DFT results

* LiIn(IO3)4 (P-1): r²SCAN+rVV10 shifted to the HSE06 gap refractive index at long wavelengths 2.01, electronic permittivity 4.04, refractive index at 589 nm 2.07, birefringence at long wavelengths 0.184, birefringence at 589 nm 0.205, Abbe number 26